First-principles data

With r²SCAN+rVV10 with HSE06 band edges, we obtain for Pbcm PbO(100) on R-3m KLaTe2(0001) a VBM of the film relative to the substrate of -2.26 eV and a CBM of the film relative to the substrate of -1.32 eV.

Calculations on the crystalline YZrN2/a-HfO2 interface with r2SCAN meta-GGA (remark: a learned potential made the glass; this method failed its lab check) yield an effective work function (EWF) of 3.321 eV.

With r²SCAN+rVV10 with dielectric-dependent hybrid r²SCAN band edges, we obtain for F-43m ZnSe(110) on F-43m InP(110) (remark: this method missed its lab check) a CBM of the film relative to the substrate of 0.60 eV.

With r²SCAN+rVV10, we obtain for C2/m Ni3Sn4(001) on P21/m ZrS3(001) a shortest film–substrate distance of 2.23 Å and an interfacial dipole of -0.55 eV.